First-principles data

DFT (PBEsol) predicts that elemental iron (Fm-3m, No. 225) (remark: doubtful) has a DOS within ~0.4 eV of EF of 1.613 states/eV per atom.